Relaxed structures from a DFT study of the etch step (*N)2SiF2 + HF(g) + H2O(g) → (*N)SiF3 + *NH + H2O(g) (HF breaking the Si-N back bond, with H2O as the proton's relay; once the site has reacted with 1 HF; the site also has a dative bond to *NH2) on β-Si3N4(0001) with 6.0 OH and 6.0 NH per nm²

They can include metastable forms, forms that only their symmetry keeps from distorting, and reference structures, such as a clean host or a free molecule. Many lattices were held, and may come from another functional. Learned potentials proposed many of the starting structures, and made any amorphous part.

A slab (3 F, 37 H, 60 N, 8 O and 45 Si atoms), relaxed in r2SCAN+rVV10 with the first 60 atoms held:
153
Lattice="13.1581 0 0 -6.5791 11.3953 0 0 0 27.5" pbc="T T F"
H 10.907 0.976 6
H 6.859 1.361 6
H 1.971 1.461 6
H 4.328 4.775 6
H 0.28 5.159 6
H 8.55 5.26 6
H -2.251 8.573 6
H 6.859 8.958 6
H 1.971 9.058 6
H 4.546 1.866 6.36
H -0.657 2.727 6.36
H 9.269 3.005 6.359
H -2.033 5.664 6.36
H 5.922 6.525 6.36
H 2.689 6.803 6.359
H 4.546 9.463 6.36
H -0.657 10.323 6.36
H -3.89 10.602 6.359
N 8.772 0 7.197
Si 10.487 0.212 7.197
Si 7.731 1.379 7.197
Si 1.52 2.207 7.197
N -0.203 2.392 7.197
N 4.609 2.426 7.197
N 8.752 2.779 7.197
N 2.193 3.798 7.197
Si 3.908 4.011 7.197
Si 1.152 5.177 7.197
Si 8.099 6.006 7.197
N -1.97 6.225 7.197
N 6.376 6.191 7.197
N 2.173 6.577 7.197
N -4.386 7.597 7.197
Si -2.672 7.809 7.197
Si 7.731 8.975 7.197
Si 1.52 9.804 7.197
N -0.203 9.989 7.197
N 4.609 10.023 7.197
N -4.406 10.375 7.197
N 4.386 0 8.649
N 10.985 1.02 8.649
N 1.97 1.372 8.649
N 6.783 1.406 8.649
Si 5.059 1.591 8.649
Si -1.152 2.42 8.649
Si 9.251 3.586 8.649
N -2.193 3.799 8.649
N 4.406 4.818 8.649
N 0.203 5.205 8.649
N 8.549 5.171 8.649
Si -1.52 5.389 8.649
Si 5.427 6.218 8.649
Si 2.672 7.384 8.649
N 4.386 7.597 8.649
N -2.173 8.617 8.649
N 1.97 8.969 8.649
N 6.782 9.003 8.649
Si 5.059 9.188 8.649
Si -1.152 10.017 8.649
Si -3.908 11.183 8.649
N 8.752 0.012 10.101
Si 10.468 0.206 10.089
Si 7.732 1.411 10.101
N -0.223 2.396 10.111
N 4.602 2.416 10.092
N 8.76 2.81 10.107
Si 3.901 4.005 10.108
Si 1.16 5.186 10.116
Si 8.09 5.999 10.093
N -1.942 6.212 10.108
N 6.364 6.185 10.093
N 2.178 6.594 10.101
N -4.375 7.578 10.102
Si -2.663 7.794 10.093
Si 7.737 8.946 10.088
Si 1.503 9.82 10.085
N -0.217 9.99 10.089
N 4.619 10.026 10.097
N -4.348 10.311 10.064
Si 1.518 2.172 10.153
N 2.183 3.787 10.165
N 10.85 1.073 11.529
N 1.97 1.278 11.54
N 6.782 1.471 11.547
Si -1.221 2.393 11.518
N 8.574 5.205 11.54
Si 2.671 7.452 11.537
N -2.168 8.611 11.541
N 6.79 8.925 11.526
N 1.932 9.005 11.539
Si -3.829 11.17 11.454
Si 5.062 1.608 11.558
Si 9.242 3.618 11.577
N 4.393 4.83 11.56
N 0.236 5.243 11.598
Si -1.493 5.404 11.583
Si 5.426 6.233 11.557
N 4.383 7.616 11.635
Si 5.077 9.205 11.569
Si -1.135 9.994 11.554
N -2.15 11.386 11.646
N -2.18 3.812 11.697
F 13.081 0.015 12.063
H 0.659 3.068 12.717
N -0.055 2.352 12.898
N 6.453 6.216 12.91
N 4.479 10.058 12.934
Si 10.41 0.244 12.991
Si 1.005 0.784 13.04
Si 7.69 1.404 13.026
N 4.504 2.446 12.96
N 8.722 2.777 12.989
Si 3.93 4.061 13.028
Si 8.132 6.058 12.992
N -2.009 6.272 12.983
N 2.184 6.653 12.975
Si -2.677 7.856 13.017
Si 7.683 8.947 13
Si 1.533 9.841 13.015
N -0.172 10.011 12.972
N -4.531 10.482 12.951
N 8.718 0.041 13.14
Si 1.15 5.307 13.088
N -4.367 7.652 13.106
N 2.238 4.021 13.356
H 3.843 1.843 13.454
H -2.507 5.657 13.631
H 2.983 6.554 13.598
H 4.106 9.436 13.647
H -0.476 10.747 13.613
H 9.476 2.705 13.672
H -3.828 10.461 13.695
H -0.53 2.626 13.759
H 5.978 6.365 13.793
H 2.004 3.298 14.027
F 2.131 1.41 14.113
H 5.89 1.931 14.145
H -0.634 5.827 14.237
H 1.864 8.084 14.25
H -1.329 9.061 14.245
O 10.89 1.168 14.259
O 6.672 1.361 14.299
H 8.409 4.331 14.298
O 4.573 4.894 14.31
O 8.666 5.268 14.319
O -2.248 8.746 14.311
O 6.772 8.933 14.338
O 2.04 9.036 14.341
F 0.158 0.267 14.419
O 0.155 5.27 14.375
H 6.349 9.781 14.529
H 11.728 0.863 14.646
H 4.065 4.779 15.119
